| formula | symmetry | system | functional | remark | result | measured |
|---|---|---|---|---|---|---|
| Ge<sub>4</sub>S<sub>4</sub>SeTe<sub>3</sub> | R3m, #160 | - | GGA-PBE | - | electronic density of states near the Fermi level (within about 0.4 eV) 0.312 states/eV per atom | - |
| InSc<sub>2</sub>N<sub>3</sub> | P-3m1, #164 | - | GGA-PBEsol | - | C<sub>33</sub> 384.6 GPa; C<sub>44</sub> 102.4 GPa; Poisson's ratio (Voigt–Reuss–Hill average) 0.244; longitudinal acoustic velocity (polycrystalline average) 7.928 km s⁻¹; v<sub>t</sub> (polycrystal) 4.611 km s⁻¹; Θ<sub>D</sub> (elastic) 671.8 K | - |
| B<sub>6</sub>N<sub>5</sub>P | Cm, #8 | (001) in-plane biaxial strain of +1.6%, no out-of-plane cell relaxation | rev-vdW-DF2 | - | mean in-plane stress σ<sub>∥</sub> (positive = tensile) 6.234 GPa | - |
| Ti<sub>2</sub>ZrSr<sub>3</sub>O<sub>9</sub> | P4/mmm, #123 | -1% equibiaxial strain in (110) | rigid-ion Morse (force field) | - | strain energy 2.792 meV atom⁻¹; mean in-plane stress σ<sub>∥</sub> (positive = tensile) -3.511 GPa | - |
| VNa<sub>3</sub>S<sub>2</sub>O<sub>9</sub> | P2<sub>1</sub>/m, #11 | - | r²SCAN | - | total magnetic moment per atom 0.13 Bohr magnetons per atom | - |
| AlIn<sub>2</sub>Lu | P4/mmm, #123 | in the LuIn<sub>2</sub>Ga lattice | GGA-PBEsol | - | average distance from each atom to its closest neighbor 3.090 angstrom; mean Al-site bond distance (CN = 12) 3.118 angstrom | - |
| 2H-SiC | P63mc | +1% uniaxial strain along [0001] | GFN1-xTB (tight binding) | - | strain energy 1.523 meV atom⁻¹; applied uniaxial stress (σ > 0 for tension) 4.350 GPa | - |
| B1 indium nitride | - | - | LDA | - | compression modulus 189 GPa | bulk modulus 170 GPa (rocksalt) |
| TiCoCu | Imma | - | r²SCAN | - | electronic density of states near the Fermi level (within about 0.2 eV) 0.875 states/eV per atom | - |
| ordered Ge<sub>0.5</sub>Sn<sub>0.5</sub>O<sub>2</sub> | P2<sub>1</sub>/c, #14 | +0.8% equibiaxial strain in (001) | GGA-PBE | without LO-TO splitting | top zone-centre optical mode 728 cm⁻¹ | - |
| ZrTe2 | - | sheet, +0.75% biaxial strain in its plane | PET-OMAD-S (machine-learned potential) | - | lowest zone-center optical phonon frequency (negative if imaginary) 101.1 cm⁻¹ | - |
| fluorite titanium dioxide | - | - | GGA-PBEsol | - | formation enthalpy -2.99 eV/atom | TiO2 (phase not stated): formation enthalpy -939.7 kJ/mol (298.15 K) |
| Al<sub>2</sub>BiLaO<sub>6</sub> | R32, #155 | - | SevenNet-l3i5 (machine-learned potential) | - | lowest zone-center optical phonon frequency (negative if imaginary) -89.09 cm⁻¹ | - |
| HfZn<sub>4</sub>SiO<sub>8</sub> | I-4, #82 | - | MACE-MPA-0 (machine-learned potential) | - | Voigt–Reuss–Hill shear modulus 27.61 GPa; polycrystalline Young's modulus (Hill) 76.01 GPa; C<sub>11</sub> 119.9 GPa; C<sub>12</sub> 94.05 GPa; C<sub>13</sub> 90.42 GPa; C<sub>33</sub> 134.4 GPa | - |
| indium monotelluride | - | 2D form | PBE+D3(BJ)+SOC | - | valence band maximum below the vacuum level 5.28 eV | - |
| CuCoGeSi | Pm, #6 | - | GGA-PBEsol | - | electronic density of states near the Fermi level (within about 0.2 eV) 0.350 states/eV per atom | - |